Calculated properties

CaSO4 (anhydrous calcium sulfate) [#216], (110) facet, 6.0 Å film by DFT-PBEsol -> conduction band minimum below the vacuum level 2.18 eV
eta-AuSn4(001) surface [#68], 6.7 Å film by DFT-PBE (remark: doubtful) -> electronic DOS in a window of about ±0.2 eV centered on the Fermi energy 0.554 states/eV per atom
ZrSi2-type hafnium disilicide(001) surface, 5.5 Å film by DFT-PBE -> surface energy γ 1.63 J m⁻²
ordered GaP0.5Sb0.5 [#160] by LAK -> electronic DOS in a window of about ±0.4 eV centered on the Fermi energy 0.025 states/eV per atom
2H-aluminum monophosphide(10-10) surface, 6.7 Å film by DFT-PBEsol -> mean nearest-neighbour distance 2.305 Å, film thickness (nucleus to nucleus) 4.880 Å, closest atom–atom distance 2.265 Å
Ga2AlAsSb2 [#36] by DFT-PBEsol -> length of lattice vector a 4.220 Å, lattice constant b 21.91 Å, c lattice constant 6.940 Å
zincblende zinc monoselenide by DFT-PBEsol -> length of lattice vector a 5.630 Å, D_calc 5.371 g/cm3, mean nearest-neighbour distance 2.438 Å, closest atom–atom distance 2.438 Å [measured: a = 5.668 Å (300 K), density = 5.27 g/cm³ (300 K)]
ordered As2S1.5Se1.5, two-dimensional (2D) nanosheet by HSE06@PBE (remark: doubtful) -> E_vac − E_VBM 5.63 eV
GaAlSbBi(11-20) surface [#160], 6.7 Å film by HSE06+D3(BJ) -> conduction band minimum below the vacuum level 4.49 eV
LaPt2Si [R-3m], neutral Si vacancy, 32-atom cell by DFT-PBEsol -> electronic DOS in a window of about ±0.4 eV centered on the Fermi energy 0.509 states/eV per atom
4H-plumbous iodide, two-dimensional (2D) nanosheet, 1 layer by PBE+D3(BJ) -> E_vac − E_VBM 6.32 eV
Cd8Se3STe4 [#156] by DFT-PBEsol (remark: doubtful: the gap is so narrow that the bands may be inverted) -> average electron effective mass 0.05 m₀
4H-carborundum(10-10) surface, 8.0 Å film, hydrogen-capped by HSE06@PBE -> conduction band minimum below the vacuum level 1.87 eV
orthorhombic tridymite (silicon(IV) oxide) [#20], (110) facet, 4.4 Å film by PBE+D3(BJ) -> E_vac − E_VBM 8.35 eV [measured: SiO2 (amorphous): ionisation energy = 9.4 eV]
SnGe7C4 [Cm] by GFN1-xTB (tight binding) -> electronic DOS in a window of about ±0.4 eV centered on the Fermi energy 0.113 states/eV per atom
ordered MoSe1.5Te0.5 [#156], nitrogen at the selenium position (N_Se) (site 3 of 3), under -1.5% of biaxial strain in the (0001) plane, 1 in 12 by PBE+D3(BJ) -> computed HOMO-LUMO energy gap ΔEHL 0.000 eV
PtFe3, (111) thin film, about 8 Å thick, with Au for the outermost Pt by DFT-PBE -> WF 4.94 eV
ZrN [P63/mmc], (10-10) surface, 13.8 Å film by rev-vdW-DF2 -> WF 3.52 eV [measured: ZrN (Fm-3m): work function = 3.9 eV]
Li (elemental lithium) [#229], neutral lithium self-interstitial (Li_i), 54-atom cell by DFT (r2SCAN) -> electronic DOS in a window of about ±0.4 eV centered on the Fermi energy 0.428 states/eV per atom
HfSSe [R3m], P substituting for Se (site 2 of 2), 1 in 8 by DFT-PBE -> substitutional energy 2.19 eV
Bi3Sb3Se4Te5, two-dimensional (2D) nanosheet by DFT (LDA) (remark: doubtful) -> E_vac − E_VBM 5.32 eV
Sc2GaN3(001) surface [#139], 6.6 Å film by DFT-PBE -> conduction band minimum below the vacuum level 2.40 eV
ordered PtGe0.5Si0.5 [#31] by SevenNet-0 (machine-learned potential) -> lowest zone-center optical phonon frequency (negative if imaginary) 11.81 cm^-1
LiCuTi4S8 [F-43m] by HSEsol -> computed VBM–CBM gap 0.00 eV
NaScN2I2 [#127], sulfur at the iodine position (S_I), 25% S by DFT-PBEsol -> electronic DOS in a window of about ±0.4 eV centered on the Fermi energy 0.389 states/eV per atom
CdHg4ZnSe6(010) surface [#8], 19.2 Å film by MACE-MPA-0 (machine-learned potential) -> surface energy γ 0.13 J m⁻²
Ca2Au2Pb(100) surface [#127], 3.9 Å film by DFT-PBE (remark: doubtful) -> electronic DOS in a window of about ±0.2 eV centered on the Fermi energy 0.615 states/eV per atom
Ni2Al5 [#194], neutral vacancy on the nickel sublattice (V_Ni) (9-fold site), 28-atom cell by DFT (LDA) -> electronic DOS in a window of about ±0.4 eV centered on the Fermi energy 0.380 states/eV per atom
Mg3H2Cl4(100) surface [#139], 14.6 Å film by HSE06@PBE -> computed Eg^dir 5.218 eV
KAuO2 [P21/c] by SevenNet-l3i5+D3(BJ) (machine-learned potential) -> isotropic shear modulus μ (Hill approximation) 21.39 GPa, Hill Young's modulus EH 57.14 GPa, max. Γ phonon freq. (computed cell) 528.8 cm^-1, Poisson's ratio from the Hill-averaged bulk and shear moduli 0.336, polycrystalline P-wave velocity 3.544 km s⁻¹, transverse wave speed cT in a polycrystalline solid 1.762 km s⁻¹
HfZrSnSe6 [#156], neutral vacancy on the tin sublattice (V_Sn), 36-atom cell by DFT-PBE (remark: doubtful: the moment doesn't fit the electron count, so bands are partly filled on this k-mesh) -> total spin moment per cell 3.778 μB, largest local spin magnetic moment μ_spin 0.620 μB
ordered In4Se2.75S0.25 [#6] by DFT (LDA) -> enthalpy of formation -0.41 eV per atom